Simulation summary

optB88-vdW//rev-vdW-DF2 run on SiCHCH2 adsorbed on Al/Cu-terminated θ-CuAl2(101) (remark: the same calculation in rev-vdW-DF2 missed its lab check) finished: energy of formation from CH4(g), SiH4(g) and H2(g) = 2.26 eV
r2SCAN+rVV10//rev-vdW-DF2 run on atomic H on acac-precovered Ir(211) (1.6 acac/nm²), 1.82 nm² cell, acac: acetylacetonate (remark: the same calculation in rev-vdW-DF2 missed its lab check on clean surfaces; the layer has a lower arrangement that the search missed; the search may have missed a lower arrangement of the layer) finished: formation energy with H2(g) as the reference state = -0.88 eV
r2SCAN+rVV10//rev-vdW-DF2 run on AlCp adsorbed on Al/Cu-terminated η2-CuAl(001) (axes b < c < a) (remark: the same calculation in rev-vdW-DF2 missed its lab check) finished: formation energy (against AlCp(g)) = -1.39 eV, E_f [reference phases: Al(s), CH4(g), H2(g)] = 6.35 eV
r2SCAN+rVV10//rev-vdW-DF2 run on dmap adsorbed on Al/Ni-terminated NiAl(110) precovered with 5.3 Al(CH3) per nm², 0.94 nm² cell, dmap: 1-dimethylamino-2-propoxide (remark: the same calculation in rev-vdW-DF2 missed its lab check on clean surfaces; an adsorbed state may be short-lived) finished: formation energy ΔEf with respect to gaseous CH4, H2O, NH3 and H2 = 4.47 eV, shift in adsorption energy vs. the clean surface (positive if weaker) = 1.08 eV
HSE06 run on near-interface V_O, SiO2 on Si-strained Si0.75Ge0.25(110), 0.3 Å into the amorphous SiO2 from interface 1, at a site bonded to 2 Si, Fermi level at the VBM of Si0.75Ge0.25, against O2 molecules (remark: one site in one model; includes a wider rearrangement of the stack; not checked against measurements) finished: defect formation energy E_f for q = -1 = 7.04 eV, defect formation energy E_f for q = -2 = 8.01 eV
HSE06 run on O-vacancy defect close to the HfO2-on-GaAs(001) interface (GaAs termination: Ga), 1.1 Å into the amorphous HfO2 from interface 2, the lower cation-terminated (001) face of GaAs against HfO2, at a site bonded to 1 Ga + 2 Hf, Fermi level at the VBM of GaAs, against O2 molecules (remark: one site in one model; includes a wider rearrangement of the stack; the defect moves or rebonds away from this site; not converged with the cell's size; a lower structure may be missing; not checked against measurements) finished: defect formation energy E_f for q = +2 = 1.01 eV
RPBE//rev-vdW-DF2 run on CC(O)O adsorbed on Rh(100) (remark: the same calculation in rev-vdW-DF2 missed its lab check) finished: energy of formation from CH4(g), H2O(g) and H2(g) = 4.05 eV
r2SCAN+rVV10//rev-vdW-DF2 run on C2* on Al-terminated Ni2Al3(10-11) (remark: the same calculation in rev-vdW-DF2 missed its lab check) finished: energy of formation from CH4(g) and H2(g) = 3.83 eV
HISS run on an O vacancy holding one H in amorphous In-W oxide (In:W = 5:1), mean over sites, Fermi level at the conduction band minimum, against ½O2 and ½H2 (remark: a learned potential made the glass; not checked against measurements; single trapped electrons weren't searched, and may be lower in hybrids) finished: E^f (q = +1) = 3.88 eV
HSE06 run on near-interfacial V_O in an amorphous Y2O3/SiO2 bilayer, both layers amorphous, 1.3 Å into the amorphous Y2O3 from interface 1, at a site bonded to 4 Y, Fermi level at the VBM of amorphous Y2O3, against O2 molecules (remark: one site in one model; not converged with the cell's size; a lower structure may be missing; not checked against measurements) finished: defect formation energy E_f for q = +2 = -1.26 eV
HISS run on oxygen interstitial close to the amorphous HfO2/amorphous Al2O3 interface, 5.1 Å into the amorphous Al2O3 from interface 2, bonded to 2 O at charge +2, bonded to 3 Al at charge -2, Fermi level at the VBM of amorphous HfO2, against O2 molecules (remark: one site in one model; its depth differs with its charge; not checked against measurements) finished: defect formation energy E_f for q = +2 = -1.35 eV, defect formation energy E_f for q = +1 = 0.05 eV
r2SCAN+rVV10//rev-vdW-DF2 run on CH3-precovered (3.5 nm⁻²), Si-terminated NiSi2(111) with adsorbed SiCl3, 1.15 nm² cell (remark: the same calculation in rev-vdW-DF2 missed its lab check on clean surfaces) finished: energy of formation from HCl(g), SiH4(g) and H2(g) = -3.29 eV, shift in adsorption energy vs. the clean surface (positive if weaker) = 0.21 eV
RPBE//rev-vdW-DF2 run on SiHI2 adsorbed on Ru/Si-terminated CsCl-type RuSi(110) precovered with 6.2 CO per nm², 0.97 nm² cell (remark: the same calculation in rev-vdW-DF2 missed its lab check on clean surfaces) finished: energy of formation from HI(g), SiH4(g) and H2(g) = -0.82 eV, shift in adsorption energy vs. the clean surface (positive if weaker) = 1.33 eV